compound & symmetry & system & method & remark & result \\
\hline
(100)-oriented tetragonal La$_{14}$MgIn surface & P4/mmm, tetragonal & top layer La$_{0.5}$Mg$_{0.5}$ (out of La$_3$Mg), then 4 La & r²SCAN & - & work function 2.93 eV \\
triclinic AlVO$_4$ & P$\bar{1}$, triclinic & F substituting for O, site 2i at 0.25 0.8 0.53 & r2SCAN with HSE06 band edges & further charges may be stable & zero phonon line (hole capture at charge 0) 2.81 eV; relaxation energy (hole capture at charge 0) 1.05 eV; mean phonon energy (hole capture at charge 0) 84 meV; lower bound on the Huang Rhys factor (hole capture at charge 0) 12.4; classical barrier to nonradiative capture (hole capture at charge 0) 0.75 eV; emission peak if radiative (hole capture at charge 0) 1.77 eV \\
ScAlO3 perovskite & Pnma & (121) surface, ending in O over 2 O, O and O, from the bulk band edges & HSE & - & electron affinity 1.79 eV \\
Sr5Ta4O15 & P-3c1 & (10-10) surface, ending in O over Sr2TaO2 & r²SCAN & - & filled surface states above valence top 0.25 eV; tensile surface stress averaged over directions -0.2 N/m \\
zinc-blende ZnSe & F$\bar{4}$3m, cubic & W substituting for Zn, in the growth that favours it most & r2SCAN with HSE06 band edges & - & formation energy with Fermi level at valence band top (charge +4) 1.65 eV; formation energy with Fermi level at valence band top (charge +3) 1.21 eV; formation energy with Fermi level at valence band top (charge +2) 1.02 eV; formation energy with Fermi level at valence band top (charge +1) 2.27 eV; formation energy with Fermi level at valence band top (charge 0) 4.25 eV; formation energy with Fermi level at valence band top (charge -1) 7.19 eV \\
tetragonal Zn$_2$GaPN$_4$ & I$\bar{4}$, tetragonal & vacancy on the N sublattice & r2SCAN with HSE06 band edges & further charges may be stable & unpaired electrons (charge +3) 0.00; unpaired electrons (charge +1) 0.00; unpaired electrons (charge 0) 1; unpaired electrons (charge -1) 0.00 \\
(110)-oriented Cu3Au-type Mg$_3$In surface & - & top layer half a layer of Mg, then MgIn & r²SCAN & - & work function 3.65 eV \\
zinc-blende GaAs & F-43m & Ga on As's site next to interstitial H & r²SCAN & - & binding energy (positive if they attract) (Ga_As(0) + H_i(+1) → Ga_As–H_i(+1)) 1.00 eV; binding energy (positive if they attract) (Ga_As(-1) + H_i(+1) → Ga_As–H_i(0)) 1.31 eV; binding energy (positive if they attract) (Ga_As(-2) + H_i(+1) → Ga_As–H_i(-1)) 1.58 eV \\
Zn2Ge3O8 & P4332 & (100) surface, ending in half a plane of Zn over Ge3O8, 2 Zn, Ge3O8, 2 Zn, Ge3O8 and 2 Zn, from the bulk band edges & r²SCAN & - & electron affinity 4.61 eV \\
(310)-oriented orthorhombic Mg$_2$CdSeS$_2$ surface & Cmc2$_1$, orthorhombic & top layer MgCdSeS, then MgS & r2SCAN+rVV10 & - & outer atoms move out from slab middle (Se) 0.23 Å; outer atoms move out from slab middle (Cd) -0.55 Å; outer atoms move out from slab middle (S) 0.10 Å; outer atoms move out from slab middle (Mg) -0.49 Å \\
wurtzite ZnO & P63mc & Ga on Zn's site next to Si on Zn's site & HSE & - & binding energy (positive if they attract) (Fermi level at the valence band's top) -1.10 eV; binding energy (positive if they attract) (Fermi level at mid-gap) -1.10 eV; binding energy (positive if they attract) (Fermi level at the conduction band's bottom) -1.10 eV; binding energy (positive if they attract) (between neutral defects) -1.10 eV \\
(10$\bar{1}$)-oriented monoclinic Y$_2$SiO$_5$ surface & P2$_1$/c, monoclinic & top layer O, then 2 O & r²SCAN & - & filled surface states above valence top 0.25 eV; empty surface states below conduction bottom 0.10 eV; tensile surface stress averaged over directions 2.3 N/m \\